Computed values

## Ta5Co in P2/m
r²SCAN results
net magnetic moment μ: 0.14 Bohr magnetons per atom

## cubic Ag₂O (argentous oxide) in Fm3̄m, No. 225
MS-PBEl results
computed bandgap energy: 0.00 eV
experiment: Ag2O (Pn-3m): band gap 1.4 eV (direct, approximate)

## tetragonal AgLuO₂Y in I4mm, No. 107
HISS results
volume: 17.8 Å3/atom

## orthorhombic CuO₈PtRu₂ in Immm, No. 71, under biaxial strain of -1.5% in the (100) plane, other dimensions fixed
r²SCAN results
mean nearest-neighbour distance: 1.897 Å
shortest O–neighbor distance in the first coordination shell: 1.853 Å
longest O bond length in the first coordination shell: 2.004 Å

## rhombohedral B₂CdGeO₆ in R3̄, No. 148, same cell size and shape as MgB₂GeO₆
r²SCAN results
static dielectric constant ε0: 8.4

## tetragonal AuIn₂Pd in P4/mmm, No. 123
r²SCAN results
formation enthalpy: -0.33 eV/atom

## BaSrSc4S4Se4 in C222
PBEsol results
remark: doubtful: the cell and its end members may not have kept one structure
ΔH_mix relative to BaSc₂S₂Se₂ (Cccm) and SrSc₂S₂Se₂ (Cccm): -0.777 meV/atom

## tetragonal Co₂B (dicobalt boride) in I4/mcm, No. 140, under 8 GPa
PET-OMat-S (machine-learned potential) results
lowest optical phonon frequency at Γ (imaginary shown as negative): 174.1 cm-1

## ScMn5 in F-43m
HSE06 results
remark: not the ground state; doubtful
volume: 19.2 Å3/atom

## hexagonal Ba₂CuP₂Zn in P6̄m2, No. 187
HSE06 results
lowest optical phonon frequency at Γ (imaginary shown as negative): 69.23 cm-1

## rhombohedral Ca₃Ga₆LiRu₂ in R3m, No. 160
optB88-vdW results
density of states N(E) averaged over approximately EF ± 0.4 eV: 0.575 states/eV per atom

## monoclinic Ge₃MoSiW in Cm, No. 8, +0.5% uniaxial strain parallel to [100]
PBEsol results
density of states N(E) averaged over approximately EF ± 0.2 eV: 0.211 states/eV per atom
strain energy: 0.454 meV/atom
applied uniaxial stress (σ > 0 for tension): 1.866 GPa